First-principles data

According to HSE06, Ba3IrO6 in C2/m (+1.2% biaxial strain parallel to (010)) has a volume of 16.9 Å^3/atom.
According to PET-OMat-S (machine-learned potential), VRuCoNi in Pmmm has a bulk modulus B of 226 GPa.
At the r²SCAN level, Ca2SnO4 in Pbam (+3% biaxial strain in the (010) plane) shows an electron effective mass of 0.37 m₀.
At the AM05 level, Ag4CuCl5 in R3m shows an electron effective mass of 0.26 m₀.
According to HSE06, AgAu3In in C2/c has a ΔHf of -0.13 eV/atom.
According to PBEsol+D4, CsHSe in P21/m has a volume of 31.2 Å^3/atom.
According to TPSS, Mg3SSe2 in P3m1 has a hole effective mass (harmonic mean over directions) of 0.812 m₀.
According to r²SCAN, Lu4NO3 in Pm-3m (using the Sc4NO3 cell parameters) has an isotropic Poisson ratio (VRH) of 0.289, a polycrystalline longitudinal sound velocity of 6.213 km/s, a vt (polycrystal) of 3.383 km/s and a Debye temperature (elastic) of 504.4 K.
At the PBEsol level, Fe4Pd3Ni in I4/mmm (+1.6% biaxial strain parallel to (001), zero out-of-plane strain) shows a magnetic moment of 1.64 μB per atom.
According to PBEsol+DMFT, TiAgPtAl in I-4m2 has a largest lasting magnetic moment of any d shell in the paramagnetic regime of 0.128 μ_B, a maximum short-time (τ = 0) d-shell moment of 1.621 μ_B and a quasiparticle mass renormalisation of 1.149.
At the r²SCAN level, NbMoSiC3 in P3m1 (P3m1 ordered phase, 14% dissimilar pairs) shows a calculated band gap Eg of 0.00 eV.
According to Stillinger-Weber (force field), Cd3Hg2Se2Te3 in Cm (+0.8% biaxial strain in the (001) plane) has a strain energy per atom of 1.060 meV/atom and an average in-plane stress (σxx + σyy)/2 (tensile > 0) of 0.670 GPa.
According to HSE06, Zn4O3S in I-42m has a calculated band gap Eg of 2.31 eV.
According to OFR2, Pb3Ge7 in I-4m2 has a near-Fermi-level density of states (DOS, window half-width ≈ 0.2 eV) of 0.413 states/eV per atom.
At the HSE06 level, Ca2LaPt2PdGa3 in Amm2 (at a pressure of 9 GPa) shows a volume of 18.9 Å^3/atom.
According to r²SCAN, Y2TaNbO8 in P2 has a lowest photon energy hν with α ≥ 10 μm⁻¹ of 4.762 eV, a reflectance R at λ = 589 nm of 14.41 %, an optical constant n at 589 nm of 2.224, an extinction coefficient k at 589 nm of 0.000, an optical constant n at 193 nm of 2.390 and an extinction coefficient k at 193 nm of 0.946.
According to PBEsol, RbRhSe2 in R-3m has a volume of 23.4 Å^3/atom.
At the PBEsol level, RbLiHgTe2 in I-4m2 shows a hole effective mass (harmonic mean over directions) of 0.187 m₀, a shear modulus (VRH average) of 10.29 GPa, a Hill-averaged Young's modulus of 26.56 GPa, an elastic constant C11 of 47.30 GPa and an elastic constant C12 of 7.24 GPa.
At the PBEsol level, NbRu4Al3 in Cmmm shows a volume of 13.8 Å^3/atom.
At the PET-MAD-S 1.6 (machine-learned potential) level, Pd2CoSn4 in C2/m (+3% biaxial strain parallel to (001), zero out-of-plane strain) shows a strain energy per atom of 21.16 meV/atom and an average in-plane stress (σxx + σyy)/2 (tensile > 0) of 5.194 GPa.
According to PBEsol, MnPd5Si in P4/mmm (+3.6% biaxial strain parallel to (001)) has a perpendicular strain ε⊥ along the (001) normal of -3.911 %.
At the r2SCAN+D3(BJ) level, C3H5As3O8 in Cmc21 shows a volume of 11.1 Å^3/atom.
According to HSE06, PdAg3Au3In5 in P3m1 has a ΔHf of -0.11 eV/atom.
According to mBEEF, PuIn2 in Fd-3m has a volume of 25.2 Å^3/atom.